Calculated properties

Crystal & Symmetry & System & Theory & Remark & Result \\
\hline
BiSb3Te6 & R-3m & Te on Sb's site & r2SCAN+rVV10 with HSE06 band edges & further charges may be stable & emission linewidth at 300 K for hole capture by the -1 charge state 0.18 eV \\
Ge$_{0.875}$Rh$_{0.125}$Se & Pnma & disordered solid solution & r2SCAN+rVV10 & - & net magnetic spin moment μ$_{spin}$ 0.00 μB per atom \\
Ba$_{8}$Hf$_{3}$Sb$_{4}$O$_{24}$(1 0 1) & I4/mmm & outermost layer Ba (out of Ba$_{2}$O), subsurface SbO$_{4}$, Ba$_{2}$O and O and, on the other side, outermost layer BaO (out of Ba$_{2}$O), subsurface O & r2SCAN & - & mean E$_{surf}$ 1.16 J/m^2; mean tensile surface stress averaged over in-plane directions 0.8 N/m \\
Cs3As5O9 & P31m & (11-20) surface, ending in 2 Cs over 2 O, from the bulk band edges & HSE06 & - & ionization potential 4.84 eV \\
ZnSe & F-43m & Si migration by the interstitial mechanism, zinc-blende, charge 0 & r2SCAN & - & migration barrier in all three dimensions 0.67 eV \\
Mg$_{3}$ZnCl$_{8}$ & R$\bar{3}$m & - & r2SCAN+rVV10 & - & minimum Zn–Cl interatomic distance 2.47 Å; minimum Mg–Cl interatomic distance 2.49 Å \\
HfZrO$_{4}$ (hafnium zirconate) & Pc & complex of a gallium-on-hafnium substitution and a titanium-on-hafnium substitution ($\mathrm{Ga_{Hf}}$–$\mathrm{Ti_{Hf}}$), atomically ordered alloy & HSE06 & the host may rearrange around Ga_Hf–Ti_Hf(+2); another spin is within 0.1 eV & net spin moment at charge +2 3 μB \\
monoclinic hafnium(IV) oxide & - & complex of a nitrogen-on-oxygen substitution and a nitrogen-on-oxygen substitution ($\mathrm{N_{O}}$–$\mathrm{N_{O}}$) & HSE06 & N_O–N_O(+6) may not be converged; shallow levels aren't counted & maximum stable defect charge q 6 e \\
Cd3ZnTe4 & I-42m & Zn vacancy & r2SCAN+rVV10 with HSE06 band edges & - & (-1/0) charge transition level above the VBM 0.33 eV; (-1/0) charge transition level below the CBM 1.38 eV; (-2/-1) charge transition level above the VBM 0.46 eV; (-2/-1) charge transition level below the CBM 1.26 eV \\
Sr$_{2}$GaAsSe$_{5}$(1 0 0) & Cmc2$_{1}$ & outermost layer Sr$_{2}$GaAsSe$_{5}$, subsurface Sr$_{2}$GaAsSe$_{5}$, from the bulk band edges & HSE06 & - & ionization potential 4.90 eV \\
Ge (germanium) & - & complex of a substitutional carbon atom and interstitial hydrogen ($\mathrm{C_{Ge}}$–$\mathrm{H_{i}}$) & HSE06 & - & binding energy of the complex for $\mathrm{C_{Ge}}^{×}$ + $\mathrm{H_{i}}^{×}$ -> ($\mathrm{C_{Ge}}$-$\mathrm{H_{i}}$)$^{×}$ (energy cost of separating the pair) 1.58 eV; binding energy of the complex for $\mathrm{C_{Ge}}^{×}$ + $\mathrm{H_{i}}$′ -> ($\mathrm{C_{Ge}}$-$\mathrm{H_{i}}$)′ (energy cost of separating the pair) 1.33 eV \\
Sr$_{2}$Hf$_{3}$O$_{8}$ & C2/m & aluminum-on-hafnium substitution ($\mathrm{Al_{Hf}}$), Wyckoff position 4h (0, 0.26, 0.5) & r2SCAN with HSE06 band edges & further charges may be stable & zero-phonon line (ZPL) for electron capture at q = 0 4.62 eV; d$_{FC}$ (electron capture, initial charge state 0) 1.64 eV; ⟨ħω⟩ (e⁻ capture, initial q = 0) 47 meV; lower bound on the Huang–Rhys factor S for electron capture in charge state 0 34.7; classical barrier height E$_{b}$ for radiationless electron capture at defect charge 0 1.35 eV; free-to-bound emission peak (radiative electron capture, initial q = 0) 2.98 eV \\
MgTeO$_{4}$ & P2/c & tellurium-on-magnesium antisite defect ($\mathrm{Te_{Mg}}$), in equilibrium with the competing phases the host would decompose into & r2SCAN with HSE06 band edges & further charges may be stable & midgap formation energy 0.91 eV \\
NaBa$_{4}$Sb$_{3}$O$_{12}$(3 1 0) & Im$\bar{3}$m & outermost layer O (out of 3 O), subsurface O, from the bulk band edges & r2SCAN & - & E$_{vac}$ − E$_{CBM}$ 2.99 eV \\
AlN (aluminium nitride) & Fm$\bar{3}$m & sulfur-on-nitrogen substitution ($\mathrm{S_{N}}$) & r2SCAN with HSE06 band edges & - & ZPL for capture of a valence-band hole (initial charge state 0) 5.52 eV; lattice relaxation energy for hole capture by the 0 charge state 0.50 eV; average phonon energy ⟨ħω⟩ for hole trapping at a defect of charge 0 97 meV; lower limit of the Huang-Rhys parameter for hole capture at q = 0 5.2; classical hole capture barrier from the configuration coordinate diagram (initial charge 0) 12.51 eV; photoluminescence peak energy for radiative recombination of a valence-band hole with the defect in charge state 0 5.01 eV \\
WS$_{2}$ (tungsten(IV) sulfide) & P6$_{3}$/mmc & hafnium interstitial migration, bulk 2H, charge state 0 & HSE06 & In r2SCAN a form with the displaced host atom further from the guest, or the host further rearranged, lies up to 0.2 eV below the lowest compact form; If the spin changes on the way, to 2 unpaired electrons, the barrier in r2SCAN could be as low as 0.64 eV; If the spin changes on the way, to 2 unpaired electrons, the barrier in HSE06 could be as low as 0.69 eV & migration energy in the (0 0 1) plane 0.83 eV \\
Ba$_{2}$ZnS$_{3}$(1 0 1) & Pnma & outermost layer a half-occupied layer of Zn, subsurface 2 S, from the bulk band edges & HSE06 & - & ionization potential 5.76 eV \\
In$_{2}$O$_{3}$ (diindium trioxide) & Ia$\bar{3}$ & cobalt interstitial migration, bixbyite, charge state +3 & r2SCAN & At the highest saddle the closed shell isn't the lowest electronic state; If the spin changes on the way, to 2 unpaired electrons, the barrier in r2SCAN in the smaller cell could be as low as 1.27 eV; If the spin changes on the way, to 4 unpaired electrons, the barrier in r2SCAN could be as low as 1.04 eV; If the spin changes on the way, to 4 unpaired electrons, the barrier in HSE06 could be as low as 0.83 eV & migration barrier in all three dimensions 1.95 eV \\
Ni$_{7}$Pt(1 1 1) & Fm$\bar{3}$m & outermost layer 4 Ni, subsurface Ni$_{3}$Pt & r2SCAN & - & E$_{vac}$ − E$_{F}$ 4.86 eV \\
Cu$_{2}$MnIn(1 1 1) & Fm$\bar{3}$m & outermost layer a half-occupied layer of In, subsurface Cu & r2SCAN & - & surface energy σ 1.46 J/m^2 \\
CuSCN (cuprous thiocyanate) & P6$_{3}$mc & fluorine-on-sulfur substitution ($\mathrm{F_{S}}$), in equilibrium with the competing phases the host would decompose into & r2SCAN with HSE06 band edges & further charges may be stable & midgap formation energy 0.27 eV \\
Mo(Se$_{0.375}$S$_{0.625}$)$_{2}$ & P6$_{3}$/mmc & disordered solid solution & r2SCAN+rVV10 & - & cell volume per atom 19.1 Å³ per atom \\
V$_{2}$Te$_{2}$O$_{9}$ & P2$_{1}$/c & chlorine-on-oxygen substitution ($\mathrm{Cl_{O}}$), 4e site, x = 0.19, y = 0.64, z = 0.95, in the growth limit that most favours the defect & r2SCAN with HSE06 band edges & - & midgap formation energy 0.85 eV \\
Y2Rh4GaSi3 & P-4m2 & neutral Ga vacancy, Ga-rich & r2SCAN & - & unrelaxed defect formation energy 1.69 eV; net moment change 0.0 μB \\